{"formula": "HgZn2S3", "sg": "R3", "case": "neutral Zn-on-Hg antisite (site 1 of 2), 24-atom cell", "xc": "HSE06", "calculated largest energy gap near the Fermi level [eV]": 2.174, "calculated HOMO-LUMO energy gap ΔEHL [eV]": 2.174}
{"formula": "AgAlGeSe4", "sg": "I-4", "case": "neutral Ag-on-Se antisite, 35-atom cell", "xc": "HSE06", "calculated largest energy gap near the Fermi level [eV]": 1.052, "calculated HOMO-LUMO energy gap ΔEHL [eV]": 0.000, "measured": "undoped AgAlGeSe4 (phase not stated): optical gap 2.02 eV (298 K)"}